DFT results

Formula, Space group, System, Theory, Remark, Result
TaMoS4, P-6m2, -, optB88-vdW, -, N(E) within ~0.4 eV of EF 0.337 states/eV per atom
Hf3TaSSe7, -, sheet, PBE, doubtful, N(E) within ~0.4 eV of EF 0.306 states/eV per atom
hexagonal MoN2W, "P6_3/mmc, No. 194", -, PBE, -, N(E) within ~0.4 eV of EF 0.422 states/eV per atom
MoB-type tungsten monoboride, -, "(110) surface plane, 6.6 Å thick film", vdW-DF, -, N(E) within ~0.4 eV of EF 0.441 states/eV per atom
Pt2Al3, P-3m1, "neutral Pt interstitial, 30-atom cell", r2SCAN, doubtful, N(E) within ~0.4 eV of EF 0.183 states/eV per atom
tetragonal Al2CuNi, "P4/mmm, No. 123", -, WC, "doubtful: the average over energy may be far from the value at the Fermi level itself, and can even change the other way", N(E) within ~0.4 eV of EF 0.239 states/eV per atom
B20 nickel monosilicide, "P2_13, No. 198", "Pt at the Ni position, 1/16 substitution", r2SCAN, -, N(E) within ~0.4 eV of EF 0.340 states/eV per atom
cubic AlMo6Pt, "Pm-3, No. 200", "neutral Mo vacancy, periodic cell with 32 atoms", PBEsol, -, N(E) within ~0.4 eV of EF 0.754 states/eV per atom
Zr3WCoRuSi3, Pm, -, rSCAN, -, N(E) within ~0.4 eV of EF 0.450 states/eV per atom
monoclinic C2Ge2Si7Sn, "Cm, No. 8", -, GFN1-xTB (tight binding), -, N(E) within ~0.4 eV of EF 0.172 states/eV per atom; highest zone-center phonon frequency of the computed cell 578.0 cm⁻¹
cubic LiPd2Sn, "Fm-3m, No. 225", "Cu at the Pd position, 1/16 substitution", AM05, -, N(E) within ~0.4 eV of EF 0.388 states/eV per atom
orthorhombic NbS2Se2W, "Pmm2, No. 25", -, PBE+D3(BJ), doubtful, N(E) within ~0.4 eV of EF 0.445 states/eV per atom
rhombohedral CGeSi2, "R3m, No. 160", "neutral Ge antisite on the Si site (site 3 of 4), periodic cell with 32 atoms", PBE+D3(BJ), -, N(E) within ~0.4 eV of EF 0.158 states/eV per atom
trigonal Ge3Si2Sn, "P3m1, No. 156", "Al at the Sn position, 1/4 substitution", PBEsol, -, N(E) within ~0.4 eV of EF 0.099 states/eV per atom
Ni3Al5, C2/m, "Cd substituting for Al (next to 7 Al and 5 Ni), 1 in 20", PBEsol, -, N(E) within ~0.4 eV of EF 0.410 states/eV per atom
monoclinic As3Ga4N, "Cm, No. 8", -, LDA, -, N(E) within ~0.4 eV of EF 0.074 states/eV per atom